Simulation summary

orthorhombic InGaAlSb3 [Cmc21, no. 36] by PBEsol => volume 30.7 Å³ per atom